Task: estimate the PBEsol result for the nickel germanide Ni₇Ge (Fm-3m) (ε_biax = +1.2% in the (001) plane).
Answer: magnetic moment 0.32 Bohr magnetons per atom

Task: estimate the rVV10 result for MnGa₄ intermetallic (Im-3m).
Answer: magnetic moment 0.00 Bohr magnetons per atom

Q: What does r²SCAN give for CoCuAg₈ intermetallic (Cmmm) (at the lattice parameters of CoCuPt₈)?
A: The magnetic moment is 0.19 Bohr magnetons per atom.

Q: What does r2SCAN+rVV10 give for NbVMn₂ intermetallic (Fm-3m) (at the lattice parameters of NbVMo₂) (remark: doubtful: the run may have ended in a false, metastable or unconverged electronic or spin state)?
A: The magnetic moment is 1.69 Bohr magnetons per atom.